Calculated properties

We ran r²SCAN+rVV10 shifted to the HSE06 gap on MnBi₂S₄ (Fd3̄m, #227) and found that its direct absorption at 589 nm is 0.00 per μm and its efficiency of an ideal solar cell 0.5 μm thick by direct absorption is 7.8 %. We ran r²SCAN+rVV10 shifted to the HSE06 gap on ZrNaRb₂Cl₆ (Fm3̄m, #225) and found that its direct absorption at 589 nm is 0.00 per μm and its efficiency of an ideal solar cell 0.5 μm thick by direct absorption is 7.8 %.